First-principles data

a collision-limit estimate on ωB97M(2)//PBE0-D3(BJ) gives the gas-phase reaction AlH3(py) → AlH3 + pyridine (py: pyridine) (remark: not checked against measurements) a common logarithm of an upper bound on the high-pressure-limit rate constant in s⁻¹ at 200 °C of 3.3, a common logarithm of an upper bound on the high-pressure-limit rate constant in s⁻¹ at 300 °C of 5.7 and a common logarithm of an upper bound on the high-pressure-limit rate constant in s⁻¹ at 400 °C of 7.4.
r²SCAN on r²SCAN+rVV10 geometries gives an unsupported 6-cation-layer HfO2 (-111) slab cleaved from the monoclinic P21/c phase (with 2 H2O taken up on each face, doped with 1 Ti for Hf per 44 Å² cell, dopants in the outermost cation layer) (remark: not checked against measurements; sensitive to the arrangement of H) a dopant-induced shift in the vacuum-level step ΔE_vac (dopant side minus far side) of 0.16 eV.
LAK on r²SCAN geometries predicts that bulk AlP (F-43m) in which Cd substitutes for 6.25% of the Al (N_Cd = 1.5×10²¹ cm⁻³) (periodic array of neutral dopants, at the undoped r2SCAN lattice, no spin-orbit coupling) (remark: not checked against measurements) has an EF depth below EV (undoped host in the RBA, same hole density p) of 0.206 eV and a density of states at the Fermi energy for a rigid-band model of the pristine host with equal hole density of 1.1e+22 per eV per cm³.
LDA gives polar orthorhombic (Pca21) HfO2 with Si on 3.12% of the cation sites and Sn on 3.12% of the cation sites (stress-free, one quasi-random Hf30SiSnO64 cell, uniform polarization reversal with oxygen crossing the cation planes, through Pbcm) (remark: the same calculation in r2SCAN+rVV10 missed its lab check; real films switch at far lower fields) a forward intrinsic coercive field (maximum-slope estimate from the switching path) of 21.0 MV/cm and a theoretical intrinsic coercivity from the steepest slope of the polarization-reversal path, backward of 20.6 MV/cm.
r2SCAN gives a V_N–H complex near the HfO2/GaN(0001) interface (1.5 Å into the GaN from interface 1, the Ga face, (0001), of GaN against HfO2) (remark: one site in one model; a metastable level in HSE06; includes a wider rearrangement of the stack; its depth differs with its charge; the same calculation in HSE06 missed its lab check) a thermodynamic charge-state transition energy (+1/0) from the valence band top of GaN of 1.85 eV.
rev-vdW-DF2 gives the hfac (hexafluoroacetylacetonate) H-loss step Rh(hfac)(CO)2* → Rh(CF3C(O)CC(CF3)O)(CO)2* + H* on Rh(211) precovered with 5.6 Al per nm² (1.78 nm² cell, hfac: hexafluoroacetylacetonate) (remark: this method missed its lab check on clean surfaces' barriers; it may split as it lands; the barrier may be too low, as DFT didn't follow the whole path) an activation energy from the adsorbed reactant of 2.17 eV.
PBE0-D3(BJ) on r²SCAN+rVV10 geometries gives the reaction Ta-O + HBr → Ta-Br + H-O of one molecule with one Ta-O bond in glassy Ta2O5 (at one 2.01 Å bond picked for a low transition state, with the attacked Ta bonded to 5 O, and the leaving O to 3 Ta at angles of 100° and 141° to the bond) (remark: barely checked against measurements; a learned potential made the glass; probably about 0.2 eV too low, to judge by coupled cluster on molecules; the search is unsure in glasses with a metal; the attacked bond doesn't fully break) an ETS (vs. free gas + empty glass) of 0.66 eV and an energy barrier relative to the most stable pre-reaction complex at the bond of 0.34 eV.
HSE06 gives indium on the gallium site complexed with iron on the gallium site in β-Ga2O3 (charge +1, spin 2, on the Ga site with 6 O at a mean 2.00 Å and the Ga site with 6 O at a mean 2.00 Å, about C1 symmetry, nucleus: Ga with 4 O at 1.82 to 1.89 Å, 3.39 Å from the atom with the most spin) (remark: the ground state is unsure) a ⁶⁹Ga quadrupole coupling constant of 23.5 MHz, a nuclear quadrupole coupling asymmetry η of 0.37, a ∫(ρ↑ − ρ↓) dV over the atom's Voronoi cell of 0.005 electrons, a PAW-sphere s spin population of the atom of 0.002 electrons, a spin-up minus spin-down p occupation in the atom's PAW sphere of 0.003 electrons and an integrated d spin density inside the atomic PAW sphere of 0.001 electrons.
HSE06 predicts that titanium on the hafnium site complexed with scandium on the hafnium site in HfZrO4 (Pc) (polar orthorhombic phase, Hf and Zr in alternate (001) planes, charge 0, spin 1/2, about C1 symmetry, nucleus: Hf with 7 O at 2.02 to 2.41 Å, 4.68 Å from the atom with the most spin) (remark: a lower, rearranged state exists) has a ∫(ρ↑ − ρ↓) dV over the atom's Voronoi cell of 0.001 electrons.
HSE06 on r²SCAN geometries predicts that an extra Rh atom in amorphous Zn2SiO4 (charge 0, mean over cells) (remark: not checked against measurements; a learned potential made the glass; a lower path may be missing; the glass settles at the lowest site, which raises the barrier) has a barrier for 10 Å migration out of its deepest site of 2.16 eV.
ωB97M-V//ωB97X-D3(BJ) gives the pre-reactive complex for the silylation reaction MoF5 + SiHCl3 → Mo(SiCl3)F4 + HF in the gas phase (doublet) (remark: not checked against measurements) a relative enthalpy at 298 K (vs. separated reactants) of -24.8 kJ/mol.
r²SCAN+rVV10 gives scandium on the molybdenum site in hexagonal MoTe2 (remark: the spin is unsure) a no. of unpaired e⁻ (charge -1) of 2, a no. of unpaired e⁻ (charge -2) of 1, a no. of unpaired e⁻ (charge -3) of 0.0, a μ_Sc in the PAW sphere at defect charge state q = -1 of 0.08 Bohr magnetons and a μ_Sc in the PAW sphere at defect charge state q = -2 of 0.04 Bohr magnetons.
RPBE at r²SCAN's lattice gives fluorine on the oxygen site complexed with carbon on the oxygen site in polar orthorhombic HfO2 (Pca2_1) (charge +1, at a 3-fold site of O, C1 symmetry, local vibrational mode: the only one, an asymmetric Hf-C-Hf stretch) (remark: its lab check passed, but had no case like this; the structure may be metastable in r2SCAN; may lie within the host's longitudinal optical band) a vibrational wavenumber in the harmonic approximation using a cell with 96 sites and a single k point of 828 cm^-1.
r2SCAN gives a vacancy of Ca next to interstitial F in CaF2 (Fm-3m) (charge -1, C3v symmetry) (remark: the structure may be metastable in r2SCAN) a fluorine–fluorine bond distance in the defect centre of 1.412 angstrom and a net spin magnetic moment of 0 Bohr magnetons.
RPBE on r²SCAN geometries gives vacancy-mediated migration of iron in TaB2 (P6/mmm) (on Ta's site, paired with a vacancy of Ta) a Fe magnetic moment at the saddle point of 0 Bohr magnetons.
r2SCAN predicts that a Ga vacancy near the interface of pseudomorphic In0.5Ga0.5As on InP(001) (2.3 Å into the In0.5Ga0.5As from interface 1, at a site bonded to 4 As) (remark: one site in one model; one charge is only metastable; the same calculation in HSE06 missed its lab check) has a thermodynamic charge-state transition energy (-2/-3) from the valence band top of In0.5Ga0.5As of 0.42 eV.